DFT results

DFT-PBE gives LiFeCl₃ (P6₃/mmc, No. 194) a density of 1.80 g/cm³, an energy above competing phases of 123 meV/atom and a cohesive energy of 3.24 eV/atom. r2SCAN+U predicts that FeB₂O₃F₂ (Cmc2₁, No. 36) has a density of 3.37 g/cm³ and an energy above competing phases of 16 meV/atom. DFT (r2SCAN) predicts that BaInPbH (P3m1) has a density of 6.89 g/cm³, an energy above competing phases of 4 meV/atom and a states at Fermi level of 0.00 per eV per atom. r2SCAN+rVV10 gives Li3TeI (P21/m) a density of 3.39 g/cm³, an energy above competing phases of 37 meV/atom and a cohesive energy of 2.98 eV/atom. r2SCAN+rVV10 predicts that β-InI₃ has a density of 4.79 g/cm³, an energy above competing phases of 33 meV/atom and a cohesive energy of 2.33 eV/atom. Experimentally, it has a density of 4.69 g/cm³ (monoclinic, 298 K) and a cohesive energy of 2.06 eV per atom (heats of formation). DFT-PBE gives LuPt₂ (Fd3̄m, No. 227) a density of 16.89 g/cm³, an energy above competing phases of 53 meV/atom, a cohesive energy of 6.14 eV/atom and a states at Fermi level of 0.70 per eV per atom. DFT (r2SCAN) predicts that CdTl₃ (Pm3̄m, No. 221) has a density of 10.68 g/cm³, an energy above competing phases of 62 meV/atom, a cohesive energy of 1.76 eV/atom and a states at Fermi level of 0.53 per eV per atom. r2SCAN+D4 predicts that (As₄S₆)(AsCl₃)(SCl₄) (P1, No. 1) has a density of 2.63 g/cm³ and an energy above competing phases of 194 meV/atom. DFT (r2SCAN) predicts that Heusler ScPd₂In (Fm3̄m, No. 225) has a density of 8.88 g/cm³, a cohesive energy of 4.54 eV/atom and a states at Fermi level of 0.48 per eV per atom. DFT (r2SCAN) gives CaRu2B2 (I4/mmm) (no spin) a density of 5.65 g/cm³, a cohesive energy of 5.83 eV/atom and a states at Fermi level of 0.36 per eV per atom. DFT (r2SCAN) predicts that Lu₂Co₁₇ (R3̄m, No. 166) has a density of 9.60 g/cm³, an energy above competing phases of -6 meV/atom, a cohesive energy of 4.77 eV/atom and a states at Fermi level of 0.84 per eV per atom. In the lab, Lu2Co17 (Th2Ni17 type, P63/mmc) shows a density of 9.29 g/cm³ (X-ray density). DFT (r2SCAN) predicts that ScMgNi₂H₆ (Amm2, No. 38) has a density of 4.11 g/cm³, an energy above competing phases of 40 meV/atom, a cohesive energy of 3.24 eV/atom and a states at Fermi level of 0.15 per eV per atom. r2SCAN+U predicts that CoMnO(AsO₄) (C2/c, No. 15) has a density of 4.76 g/cm³ and an energy above competing phases of 11 meV/atom. DFT (r2SCAN) predicts that Zr₂TiO₃ (P6̄, No. 174) has a density of 6.44 g/cm³, a cohesive energy of 6.93 eV/atom and a states at Fermi level of 0.047 per eV per atom. r2SCAN+U predicts that K6Mn7Sb3O18 (P-1) has a density of 4.50 g/cm³ and an energy above competing phases of 43 meV/atom. DFT-PBE predicts that ScTiSb (I4/mmm, No. 139) has a density of 5.64 g/cm³, an energy above competing phases of -35 meV/atom, a cohesive energy of 4.73 eV/atom and a states at Fermi level of 1.13 per eV per atom.